With DD-r2SCANH, we obtain for GeIBr₂ (C2/m, No. 12) (under 2 GPa) a computed band gap of 3.8 eV.

With r2SCAN+rVV10, we obtain for C₁₀H₁₀FeN₄O₁₀ (P-1, No. 2) (under 4.5 GPa) a magnetic moment of 0.1 μB per atom.

With HSE06+D3, we obtain for C2H12Ga2N2 (P21/c) (+2.25% shear strain between [001] and [010]) a mean nearest-neighbour (NN) spacing of 1.229 Å, a minimum distance from Ga to its nearest neighbors of 1.568 Å and a maximum first-shell bond length around gallium of 1.584 Å.

With WC, we obtain for CrRbSe₂ (R-3m, No. 166) a ν (Hill average) of 0.254, a polycrystalline longitudinal sound velocity of 4.141 km s⁻¹, a speed of sound (shear waves, polycrystal) of 2.377 km s⁻¹ and an elastic Debye temperature θD of 272.8 K.

With PBEsol, we obtain for HgAgKS₂ (P1, No. 1) a formation enthalpy of -0.5 eV/atom.

Calculations on C₁₁H₇AuIN (P-1, No. 2) (under 2 GPa) with HSE03 yield a computed min. direct gap of 3.009 eV.

Calculations on Al₂Se₃ (Pna2₁, No. 33) with GW (G0W0@r2SCAN) yield a computed band gap of 2.1 eV. When Al2Se3 (α) is measured, the band gap is 3.1 eV.

Calculations on Al₄Fe₅Ge (P4/mmm, No. 123) with r2SCAN yield a magnetic moment of 0.4 μB per atom.